{"formula": "gas-phase dissociative electron attachment e⁻ + SiF2(OiPr) → SiF(OiPr)⁻ + F", "xc": "B2GP-PLYP-D3(BJ)//ωB97X-D3(BJ)", "remark": "not checked against measurements", "thermochemical threshold energy at 0 K [eV]": 4.55}
{"formula": "gas-phase dissociative electron attachment e⁻ + GaMeCl2 → GaMeCl⁻ + Cl", "xc": "B2GP-PLYP-D3(BJ)//ωB97X-D3(BJ)", "remark": "not checked against measurements", "thermochemical threshold energy at 0 K [eV]": 2.53}
{"formula": "SiH3O⁻ formation from AlH(OSiH3) by gas-phase DEA with loss of neutral AlH", "xc": "PBE0-D3(BJ)//ωB97X-D3(BJ)", "remark": "not checked against measurements", "thermochemical threshold energy at 0 K [eV]": 1.22}
{"formula": "the gas-phase ion-pair formation e⁻ + In(AsH3) → In⁻ + AsH3⁺ + e⁻", "xc": "PBE0-D3(BJ)//ωB97X-D3(BJ)", "remark": "not checked against measurements; an atom's spin-orbit lowering may be too small", "thermochemical threshold energy at 0 K [eV]": 9.43}
{"formula": "dissociative ionization of gaseous SnCl3(NiPr2) to SnCl3⁺ + NiPr2 + 2e⁻ by electron impact", "xc": "B2GP-PLYP-D3(BJ)//ωB97X-D3(BJ)", "remark": "not checked against measurements", "thermochemical threshold energy at 0 K [eV]": 11.29}
{"formula": "the gas-phase dissociative ionization e⁻ + FeF2(CO)2 → FeF2(CO)⁺ + CO + 2 e⁻", "xc": "B2GP-PLYP-D3(BJ)//ωB97X-D3(BJ)", "remark": "not checked against measurements", "thermochemical threshold energy at 0 K [eV]": 10.37}
{"formula": "gas-phase dissociative ionization e⁻ + AcOEt → CH3C(O)OCH2 + CH3⁺ + 2 e⁻", "case": "parent molecule: ethyl acetate", "xc": "PBE0-D3(BJ)//ωB97X-D3(BJ)", "remark": "a structure keeps a stray imaginary mode", "thermochemical threshold energy at 0 K [eV]": 13.66}
{"formula": "O⁻ + WCl4(OH2)⁺ ion-pair channel of gas-phase WOCl4(OH2) under electron impact", "xc": "r2SCAN-D4//ωB97X-D3(BJ)", "remark": "not checked against measurements", "thermochemical threshold energy at 0 K [eV]": 12.32}
{"formula": "gas-phase ion-pair formation e⁻ + Ru(CO)3(py) → Ru(CO)3⁻ + pyridine⁺ + e⁻", "case": "py: pyridine", "xc": "PBE0-D3(BJ)//ωB97X-D3(BJ)", "remark": "not checked against measurements", "thermochemical threshold energy at 0 K [eV]": 8.76}
{"formula": "gas-phase dissociative electron attachment e⁻ + SiMe(OEt)2 → SiMe(OEt) + OEt⁻", "xc": "r2SCAN-D4//ωB97X-D3(BJ)", "remark": "not checked against measurements", "thermochemical threshold energy at 0 K [eV]": 1.88}
{"formula": "gas-phase dissociative electron attachment e⁻ + AlH2(iPr) → AlH2 + iPr⁻", "xc": "B2GP-PLYP-D3(BJ)//ωB97X-D3(BJ)", "remark": "not checked against measurements", "thermochemical threshold energy at 0 K [eV]": 3.31}
{"formula": "electron-induced heterolytic dissociation Mo(C6H6)(CO)3 → Mo(CO)3⁻ + C6H6⁺ in the gas phase", "xc": "B2GP-PLYP-D3(BJ)//ωB97X-D3(BJ)", "remark": "not checked against measurements", "thermochemical threshold energy at 0 K [eV]": 10.67}
{"formula": "gas-phase dissociative ionization e⁻ + allyl → CH2CHCH⁺ (rearranged) + H + 2 e⁻", "case": "parent molecule: allyl radical", "xc": "r2SCAN-D4//ωB97X-D3(BJ)", "remark": "not checked against measurements", "thermochemical threshold energy at 0 K [eV]": 11.87}
{"formula": "gas-phase dissociative electron attachment e⁻ + C5F10O → (CF3)2CFCO⁻ (as loosely held pieces) + CF3", "case": "parent molecule: perfluoro(3-methyl-2-butanone)", "xc": "ωB97M-V//ωB97X-D3(BJ)", "remark": "not checked against measurements", "thermochemical threshold energy at 0 K [eV]": 0.86}
{"formula": "the gas-phase dissociative ionization e⁻ + CuCl(PMe3) → Cu(PMe3) + Cl⁺ + 2 e⁻", "xc": "r2SCAN-D4//ωB97X-D3(BJ)", "remark": "not checked against measurements", "thermochemical threshold energy at 0 K [eV]": 18.23}
{"formula": "TiFCl⁺ + Cl + 2e⁻ channel in electron ionization of gaseous TiFCl2", "xc": "r2SCAN-D4//ωB97X-D3(BJ)", "remark": "not checked against measurements; an electronic state is unsure", "thermochemical threshold energy at 0 K [eV]": 12.72}
{"formula": "gas-phase dissociative ionization e⁻ + NEt3 → CH3CH2N(CH2)CH2CH3⁺ + CH3 + 2 e⁻", "case": "parent molecule: triethylamine", "xc": "ωB97M-V//ωB97X-D3(BJ)", "thermochemical threshold energy at 0 K [eV]": 8.62}
{"formula": "the gas-phase dissociative electron attachment e⁻ + CrOCl3 → CrCl3⁻ + O", "xc": "B2GP-PLYP-D3(BJ)//ωB97X-D3(BJ)", "remark": "not checked against measurements; spin-contaminated", "thermochemical threshold energy at 0 K [eV]": 0.07}
{"formula": "gas-phase dissociative electron attachment e⁻ + La(iPr-fmd)2 → La(iPr-fmd) + iPr-fmd⁻", "case": "iPr-fmd: N,N'-diisopropylformamidinato", "xc": "ωB97M-V//ωB97X-D3(BJ)", "remark": "not checked against measurements; a ground state's spin is unsure", "thermochemical threshold energy at 0 K [eV]": 2.70}
{"formula": "gas-phase ion-pair dissociation e⁻ + RuH2F2 → RuH2F⁺ (rearranged) + F⁻ + e⁻", "xc": "CCSD(T)//ωB97X-D3(BJ)", "remark": "not checked against measurements", "thermochemical threshold energy at 0 K [eV]": 9.81}
{"formula": "gas-phase ion-pair formation e⁻ + InCl3(OMe2) → InCl3⁻ + Me2O⁺ + e⁻", "xc": "r2SCAN-D4//ωB97X-D3(BJ)", "remark": "not checked against measurements", "thermochemical threshold energy at 0 K [eV]": 7.95}
{"formula": "gas-phase ion-pair formation e⁻ + MoCp(OH) → MoCp⁺ + OH⁻ + e⁻", "xc": "PBE0-D3(BJ)//ωB97X-D3(BJ)", "remark": "not checked against measurements", "thermochemical threshold energy at 0 K [eV]": 9.44}
{"formula": "ion-pair production of Cl⁻ and the loosely bound complex [InO]⁺ from InOCl by electron impact in the gas phase", "xc": "ωB97M-V//ωB97X-D3(BJ)", "remark": "not checked against measurements", "thermochemical threshold energy at 0 K [eV]": 8.43}
{"formula": "gas-phase ion-pair formation e⁻ + AuMe(CNMe) → AuMe⁺ + CNMe⁻ (as loosely held pieces) + e⁻", "case": "CNMe: methyl isocyanide", "xc": "r2SCAN-D4//ωB97X-D3(BJ)", "remark": "not checked against measurements", "thermochemical threshold energy at 0 K [eV]": 11.55}
{"formula": "I⁻ + TiI⁺ ion-pair channel of gas-phase TiI2 under electron impact", "xc": "PBE0-D3(BJ)//ωB97X-D3(BJ)", "remark": "not checked against measurements", "thermochemical threshold energy at 0 K [eV]": 7.47}
{"formula": "gas-phase dissociative ionization e⁻ + GaH2(OtBu) → GaH(OtBu)⁺ + H + 2 e⁻", "xc": "ωB97M-V//ωB97X-D3(BJ)", "remark": "not checked against measurements", "thermochemical threshold energy at 0 K [eV]": 10.01}
{"formula": "gas-phase dissociative electron attachment e⁻ + Hacnac → CH3NHC(CH2)CHC(O)CH3⁻ + H", "case": "parent molecule: 4-methylamino-3-penten-2-one", "xc": "ωB97M-V//ωB97X-D3(BJ)", "remark": "not checked against measurements", "thermochemical threshold energy at 0 K [eV]": 2.05}
{"formula": "gas-phase dissociative ionization e⁻ + SiCpH → SiCp⁺ + H + 2 e⁻", "xc": "CCSD(T)//ωB97X-D3(BJ)", "remark": "not checked against measurements", "thermochemical threshold energy at 0 K [eV]": 8.07}
{"formula": "dissociative ionization of gaseous TaCl3Br2 into TaCl2Br2 + Cl⁺ + 2 e⁻ by electron impact", "xc": "r2SCAN-D4//ωB97X-D3(BJ)", "remark": "not checked against measurements", "thermochemical threshold energy at 0 K [eV]": 16.76}
{"formula": "process e⁻ + PH(NH2) → PH⁻ + NH2 (DEA, gas phase)", "xc": "CCSD(T)//ωB97X-D3(BJ)", "remark": "not checked against measurements; a structure keeps a stray imaginary mode", "thermochemical threshold energy at 0 K [eV]": 2.26}
{"formula": "dissociative attachment of an electron to an isolated P(SH) molecule yielding SH⁻ and atomic P", "xc": "CCSD(T)//ωB97X-D3(BJ)", "remark": "not checked against measurements; a ground state's spin is unsure", "thermochemical threshold energy at 0 K [eV]": 0.34}
{"formula": "gas-phase dissociative electron attachment e⁻ + AlMe(AsH3) → Al(AsH3) + CH3⁻", "xc": "B2GP-PLYP-D3(BJ)//ωB97X-D3(BJ)", "remark": "not checked against measurements", "thermochemical threshold energy at 0 K [eV]": 2.89}